Compound & System & Theory & Shortest nonbonded distance from adsorbate H to surface Zn [Å] & Largest change in Si-Si bond length on adsorption [Å] & Largest change in Si-H bond length on adsorption [Å] \\
\hline
Si₂H₆ on hydroxyl-covered wurtzite ZnO (101̄0) with μ1-OH, bridging OH and H₂O densities of 3.0, 3.0 and 3.0 nm⁻², respectively & molecular adsorption, coverage 0.75 nm⁻² & r²SCAN+rVV10 & 2.85 & 0.008 & 0.003 \\